Fe2Ir5Ni2Si (P4/mmm) by GGA-PBEsol => volume 12.4 Å³ per atom
HfTa2C (Cmmm), +3% uniaxial strain along [100] by rSCAN => density of states within about 0.2 eV of the Fermi level 0.490 states/eV per atom, mean Fermi velocity 4.572 10⁵ m/s
tetragonal VIn₂Cl₅Br (#107) by GGA-PBEsol => net moment 0.11 μB per atom
orthorhombic Al₂CuIr (#67), uniaxial [010] strain of -1.6% by PET-OMat-S (machine-learned potential) => volume 13.5 Å³ per atom